According to r2SCAN, YAgTe₂ in P-42₁m, tetragonal has a rigidity modulus of 22 GPa and a Young's modulus E of 57 GPa.
At the r2SCAN+rVV10 level, Be₂SiS₄ in I-42m, tetragonal shows an atomic volume of 16.9 A^3/atom.
According to r2SCAN, the ZrTi₂ (30-31) surface in P6/mmm, hexagonal has a work function of 3.20 eV.
At the r2SCAN level, BaCaYInTe₄ in P2/m, monoclinic (temperature: 300) shows a maximum directional lattice thermal conductivity at 300 K from the Boltzmann transport equation with r2SCAN of 1.00 W/mK, a Tr(κ_L)/3 of the isotopically pure material at 300 K (BTE, r2SCAN functional) of 0.91 W/mK, a four-phonon contribution to the total scattering rate of heat-carrying phonons at 300 K (r2SCAN) of 23 %, a cutoff MFP giving half of the total lattice thermal conductivity at 300 K by the BTE with the r2SCAN meta-GGA of 5.6 nm, a κ_ph,a (300 K, r2SCAN BTE) of 0.90 W/mK and a b-axis lattice thermal conductivity at 300 K from the Boltzmann transport equation with r2SCAN of 1.00 W/mK.